formula & space group & theory & result \\
\hline
orthorhombic In₂ZrS₄ & Imma & DFT-r2SCAN & net magnetic moment μ 0.0 μB per atom \\
KSiAsTe & Pca21 & DFT-r2SCAN & average volume per atom 31 Å³/atom \\